Formula  Symmetry  Case  Theory  Remark  Result
Zr2VIn3  R-3m  on the lattice of Zr2VAl3  WC  -  density of states within about 0.2 eV of the Fermi level 0.787 states/eV per atom; spin polarisation near the Fermi level -3.99 %; largest spin moment on one atom 0.620 μB
Y₂PtAg  Fm3̄m  -  optPBE-vdW  -  elastic constant C44 32.76 GPa; Poisson's ratio (Hill average) 0.343; longitudinal speed of sound in a polycrystal 3.865 km/s; transverse speed of sound in a polycrystal 1.890 km/s; elastic Debye temperature 223.5 K
TiVSeTe₃  P3m1  -  PBEsol  -  computed band gap 0.00 eV
GaB₂As₃  Imm2  -  r2SCAN  -  computed smallest direct gap 1.136 eV
TaMoW8  P-1  -  PET-MAD-S 1.6 (machine-learned potential)  -  shear modulus (Hill average) 117.3 GPa; Young's modulus (Hill average) 299.0 GPa; Poisson's ratio (Hill average) 0.274; longitudinal speed of sound in a polycrystal 4.571 km/s; transverse speed of sound in a polycrystal 2.551 km/s; elastic Debye temperature 334.9 K
Mg2Pd3Sb  P-3m1  -  PBEsol  without LO-TO splitting  highest zone-center phonon frequency 264 cm⁻¹
Ir₅Tl  Cmmm  -  HISS  -  computed band gap 0.00 eV
A15 Zr₃Sn  -  -  LAK  -  formation energy -0.31 eV per atom